| formula | symmetry | case | method | remark | result |
|---|---|---|---|---|---|
| SrCuBi | P63/mmc | - | r2SCAN+D3(BJ)-ATM+SOC | - | E<sub>form</sub> -0.61 eV/atom |
| KRbSn2S2O | C2/m | - | DFT (LDA) | doubtful: it includes the strain energy of another functional's geometry | mixing energy relative to KRbSn<sub>2</sub>O<sub>3</sub> and KRbSn<sub>2</sub>S<sub>3</sub> in the R-3m structure 1.478 meV per atom |
| Sc<sub>2</sub>RhGeSi | C2/m, No. 12 | - | DFT-PBEsol | - | lowest ω<sub>opt</sub>(Γ) (< 0 if imaginary) 103.1 cm-1 |
| Au9Sn | C2/m | - | DFT-PBEsol | - | mean atomic volume 17.6 Å^3/atom |
| In<sub>3</sub>Ga<sub>3</sub>SeTe<sub>5</sub> | Cm, No. 8 | 2D slab, layer count 2 | HISS | - | calculated E<sub>gap</sub> 2.08 eV |
| zinc-blende CdTe | F-43m, No. 216 | substitutional Hf on the Cd site, on 1 of 16 sublattice sites | DFT-PBEsol | doubtful: the moment doesn't fit the electron count, so bands are partly filled on this k-mesh | total spin moment m<sub>s</sub> of the cell 1.75 μ_B; maximum site-projected spin moment 0.616 μ_B |
| Nb5Si2P | Fmmm | Sb substituting for P, 1 in 4 | DFT-HSE06 | - | density of states within about 0.4 eV of the Fermi energy 0.420 states/eV per atom |
| CuNi<sub>5</sub>Se<sub>8</sub> | F-43m, No. 216 | - | DFT-PBEsol | - | K<sub>0</sub> 106 GPa |
| Pt2B | Fddd | neutral H interstitial, 24-atom cell, B-rich | rev-vdW-DF2 | doubtful: it includes the strain energy of another functional's geometry | E<sub>f</sub> 0.66 eV |
| Sc<sub>3</sub>Co<sub>2</sub>In<sub>4</sub> | P-6, No. 174 | neutral Sc antisite on the In site (10-fold site), 27-atom simulation cell, with respect to the elemental phases | DFT (LDA) | doubtful: it includes the strain energy of another functional's geometry | E<sub>f</sub> -0.05 eV |
| MgPb<sub>3</sub>Sn<sub>2</sub>S<sub>6</sub> | P3m1, No. 156 | substitutional P on the S site (site 6 of 6), on 1 of 18 sublattice sites | r2SCAN+rVV10 | doubtful: it includes the strain energy of another functional's geometry | ΔE<sub>sub</sub> 2.19 eV |
| VMnGa | I4mm, No. 107 | neutral vacancy on the vanadium sublattice, 27-atom host supercell | r2SCAN+SOC | - | density of states within about 0.4 eV of the Fermi energy 0.688 states/eV per atom |
| rock-salt ZrN | Fm-3m, No. 225 | substitutional Rh on the Zr site, on 1 of 16 sublattice sites | DFT-r2SCAN | - | density of states within about 0.4 eV of the Fermi energy 0.303 states/eV per atom |
| V<sub>3</sub>S<sub>2</sub> | I4/mmm, No. 139 | 2D slab, layer count 2 | rev-vdW-DF2 | - | work function Φ 4.51 eV |
| Nb2CSSe | P3m1 | sheet, 1 layer | DFT (LDA) | doubtful | work function Φ 5.27 eV |
| BaPbUCoO<sub>6</sub> | F-43m, No. 216 | - | DFT-HSE06 | - | net spin moment 0.30 μ_B/atom |